Calculations on the (110) ordered TiGa0.5Al0.5 surface (Pmmm, No. 47) (6.9 Å thin film) with RPBE yield a density of states within about 0.2 eV of the Fermi level of 1.164 states/eV per atom.

With WC, we obtain for the (001) surface of In (I4/mmm) (13.6 Å film) a density of states within about 0.2 eV of the Fermi level of 0.444 states/eV per atom.

Calculations on δ-TiH2 (Fm-3m, No. 225) with PBE yield a density of states within about 0.2 eV of the Fermi level of 0.584 states/eV per atom and a mean Fermi velocity of 1.895 10⁵ m/s.

With PBE, we obtain for the (11-20) TiMoNH surface (R3m, No. 160) (8.9 Å thin film) a density of states within about 0.2 eV of the Fermi level of 0.667 states/eV per atom.

Calculations on the (100) TiNbO4 surface (I-4m2, No. 119) (5.9 Å thin film) with WC yield a density of states within about 0.2 eV of the Fermi level of 0.391 states/eV per atom, a spin polarisation near the Fermi level of 17.44 % and a largest spin moment on one atom of 0.247 μB.

Calculations on a two-dimensional crystal of VPt2Se6 (C2/m, No. 12) (1L) with PBE+D3(BJ) (remark: doubtful: the cell's symmetry or starting geometry may have kept it from a lower structure) yield a density of states within about 0.2 eV of the Fermi level of 0.585 states/eV per atom, a spin polarisation near the Fermi level of 76.12 % and a largest spin moment on one atom of 1.254 μB.

Calculations on the (110) Ni2ZnCu surface (Fm-3m, No. 225) (4.0 Å thin film) with WC (remark: doubtful) yield a density of states within about 0.2 eV of the Fermi level of 0.928 states/eV per atom.

With PBEsol, we obtain for the (010) ordered Hf0.5Ti0.5Si2 surface (Amm2, No. 38) (5.4 Å thin film) a density of states within about 0.2 eV of the Fermi level of 0.825 states/eV per atom.

Calculations on the (010) OsPtO4 surface (Cmmm, No. 65) (12.9 Å thin film) with PBE yield a density of states within about 0.2 eV of the Fermi level of 0.774 states/eV per atom.

With optB88-vdW, we obtain for the (110) rock-salt ZrN surface (Fm-3m, No. 225) (9.7 Å thin film) a density of states within about 0.2 eV of the Fermi level of 0.381 states/eV per atom.

Calculations on the (110) surface of L10 NiFe (P4/mmm) (5.2 Å film) with WC yield a density of states within about 0.2 eV of the Fermi level of 1.032 states/eV per atom and a largest spin moment on one atom of 2.928 μB.

With LDA, we obtain for a sheet of VNbS4 (Pm) (1 layer) a density of states within about 0.2 eV of the Fermi level of 0.858 states/eV per atom, a spin polarisation near the Fermi level of -14.40 % and a largest spin moment on one atom of 0.494 μB.

Calculations on the (110) NbRu2Al surface (P4/mmm, No. 123) (4.4 Å thin film) with LDA yield a density of states within about 0.2 eV of the Fermi level of 1.010 states/eV per atom.

With r2SCAN+SOC, we obtain for PbCdTe2 (R-3m, No. 166) a density of states within about 0.2 eV of the Fermi level of 0.078 states/eV per atom.

With PBEsol, we obtain for the (001) Ta2NbSi6 surface (C222, No. 21) (19.7 Å thin film) a density of states within about 0.2 eV of the Fermi level of 0.571 states/eV per atom.

With PBEsol, we obtain for GaAlPSb (R3m, No. 160) a density of states within about 0.2 eV of the Fermi level of 0.077 states/eV per atom.

Calculations on a (11-20) thin film of CoPd (around 8 Å in thickness) with PBEsol yield a density of states within about 0.2 eV of the Fermi level of 1.193 states/eV per atom, a spin polarisation near the Fermi level of -84.05 % and a largest spin moment on one atom of 1.999 μB.

With PBE, we obtain for a (110) thin film of Fe (about 10 Å thick, with cobalt in place of the outermost iron) a density of states within about 0.2 eV of the Fermi level of 0.922 states/eV per atom, a spin polarisation near the Fermi level of -42.71 % and a largest spin moment on one atom of 2.565 μB.

With PBE, we obtain for CuInSe2 (R3m, No. 160) a density of states within about 0.2 eV of the Fermi level of 0.151 states/eV per atom and a mean Fermi velocity of 2.864 10⁵ m/s.

With r²SCAN, we obtain for a (100) film of FeCo2Ni2 (about 11 Å thick (on the ordered crystal's own axes), with Cu for the outermost Co) a density of states within about 0.2 eV of the Fermi level of 0.807 states/eV per atom, a spin polarisation near the Fermi level of -64.77 % and a largest spin moment on one atom of 2.980 μB.

With PBEsol, we obtain for the (010) CoNiB surface (Ima2, No. 46) (4.9 Å thin film) a density of states within about 0.2 eV of the Fermi level of 1.047 states/eV per atom, a spin polarisation near the Fermi level of -35.25 % and a largest spin moment on one atom of 1.067 μB.

With r²SCAN, we obtain for the (100) WTi5C6 surface (C2/m, No. 12) (19.2 Å thin film) a density of states within about 0.2 eV of the Fermi level of 0.235 states/eV per atom.

With PBEsol, we obtain for a (110) thin film of CoTi (around 12 Å in thickness) a density of states within about 0.2 eV of the Fermi level of 0.984 states/eV per atom.

With LDA, we obtain for WGeSi (I4mm, No. 107) a density of states within about 0.2 eV of the Fermi level of 0.158 states/eV per atom and a mean Fermi velocity of 4.983 10⁵ m/s.

Calculations on a (001) film of Cu (about 11 Å thick, with Al for the outermost Cu) with WC yield a density of states within about 0.2 eV of the Fermi level of 0.448 states/eV per atom.

Calculations on the (0001) hexagonal close-packed Ti surface (18.3 Å thin film) with PBE yield a density of states within about 0.2 eV of the Fermi level of 1.370 states/eV per atom.

With rev-vdW-DF2, we obtain for HfNbCN (R3m) a density of states within about 0.2 eV of the Fermi level of 0.320 states/eV per atom and a mean Fermi velocity of 6.945 10⁵ m/s.

Calculations on the (001) surface of Ti2WGe6 (C222) (20.1 Å film) with PBEsol yield a density of states within about 0.2 eV of the Fermi level of 0.519 states/eV per atom.

With PBE, we obtain for the (100) CoNi3Si4 surface (P21/m, No. 11) (7.7 Å thin film) a density of states within about 0.2 eV of the Fermi level of 0.477 states/eV per atom.

With WC, we obtain for the (100) anti-rutile Ti2N surface (12.4 Å thin film) a density of states within about 0.2 eV of the Fermi level of 0.897 states/eV per atom.

Calculations on a (001) film of TiRuGe (about 12 Å thick (on the ordered crystal's own axes), with Ta for the outermost Ti) with PBEsol yield a density of states within about 0.2 eV of the Fermi level of 0.605 states/eV per atom.

With PBE, we obtain for the (100) CeFeCoGe2 surface (I-4m2, No. 119) (6.0 Å thin film) (remark: doubtful) a density of states within about 0.2 eV of the Fermi level of 1.274 states/eV per atom.